Cr1 Ge2 Mo1 Te6, two-dimensional (2D) nanosheet
functional: rVV10
electron affinity: 4.9 eV

In1 La2 Ru6 Si3 in Pmm2, +3% strain applied along the [001] axis
functional: DFT (PBEsol)
volume: 18 Å³ per atom

Al1 Cu2 In1 O4 in P-3m1
functional: r2SCAN meta-GGA
remark: without LO-TO splitting
highest zone-center phonon: 762 cm⁻¹

MgZnO2 in P3m1, +1.5% uniaxial strain along [0001]
functional: DFT (PBEsol)
mean transverse strain: -0.465 %

Hf2 S1 Se3 in P-3m1
functional: PBE+D3(BJ)
lattice constant a: 3.685 Å
lattice constant c: 24.01 Å
density: 7.363 g/cm³
mean distance to the nearest neighbour: 2.623 Å
shortest distance from Hf to its first shell of neighbours: 2.540 Å
longest distance from Hf to its first shell of neighbours: 2.675 Å

In5GaSe6, sheet, -1.5% biaxial strain in its plane
functional: PBE0@PBE
theoretical smallest direct gap: 3.245 eV

κ-Fe3AlC in Pm-3m
functional: DFT (PBEsol)
density of states within about 0.2 eV of the Fermi level: 1.016 states/eV per atom
spin polarisation near the Fermi level: -47.43 %
shear modulus (Hill average): 109.9 GPa
Young's modulus (Hill average): 271.3 GPa
elastic constant C11: 437.4 GPa
elastic constant C12: 37.06 GPa

Mg4HfSiO8 in C2/m, +1% uniaxial strain along [010]
functional: DFT (PBE)
longest distance from O to its first shell of neighbours: 2.127 Å
mean transverse strain: -0.283 %

CdZnO2 in R3m, +1% biaxial strain in the (0001) plane
functional: DFT (PBEsol)
volume: 14 Å³ per atom

C3 Ta1 Ti2 in Immm, sheared by +4.5% between the [001] and [100] axes
functional: MACE-MPA-0 (machine-learned potential)
energy relative to the unstrained cell: 16.91 meV/atom
shear stress: 11.52 GPa

N2 Sc1 Y1 in I41/amd
functional: DFT (PBEsol)
volume: 13 Å³ per atom

barium aluminum tantalate (Ba2AlTaO6) in P4/mmm
functional: RPBE
remark: doubtful: it includes the strain energy of another functional's geometry
formation energy: -2.7 eV per atom